Compound & Space group & Case & Functional & Remark & Defect formation energy [eV] \\
\hline
ZnIr2Sn2 & P-3m1 & neutral C interstitial, 30-atom cell, from the pure elements & GGA-PBEsol & doubtful & 2.58 \\
CrMoTa$_{4}$ & P4/mmm, tetragonal & neutral Ta on the Mo site, 24-atom cell, from the pure elements & OFR2 & doubtful: it includes the strain energy of another functional's geometry & 0.67 \\